{"formula": "Si(100)-(2×1), with one H on each dimer atom, then modified (added HCl: 0.8 per nm²)", "case": "recoil ejection of SiH2 from the surface, kick along the outward normal to the group SiH2 as a whole, which has 2 Si-Si bonds to the surface and whose Si lies 1.78 Å below the highest atom, 1.18 nm² cell at 0 K", "xc": "PBEsol on r2SCAN geometries", "remark": "the same calculation in r2SCAN missed its lab check on differences between elements' cohesive energies", "energy to remove a neutral SiH2 fragment to infinity without any relaxation [eV]": 5.06}